First-principles data

PET-MAD-S 1.6 (machine-learned potential) predicts that HfZrTa2Si2 (I4mm, No. 107) has a formation energy of -0.73 eV/atom. GGA-PBEsol predicts that Ba2GeTe4 (P21/m, No. 11) has a formation energy of -1.02 eV/atom. PET-MAD-S 1.6 (machine-learned potential) predicts that BeCd3S2Se2 (R3m, No. 160) has a formation energy of -0.58 eV/atom. HSE06+D3(BJ) predicts that Sn2SSeTe2 (P3m1, No. 156) has a formation energy of -0.28 eV/atom.